{"compound": "NiLaCl", "space_group": "P-3m1, no. 164", "system": "temperature: 300", "method": "r²SCAN+rVV10", "average lattice thermal conductivity κ_L at 300 K without isotope scattering (Boltzmann transport equation, r2SCAN) [W m-1 K-1]": 3.06, "four-phonon contribution to the total scattering rate of heat-carrying phonons at 300 K (BTE, r2SCAN) [%]": 5.0, "phonon mean free path at 50% cumulative lattice thermal conductivity at 300 K (BTE, r2SCAN) [nm]": 18.1}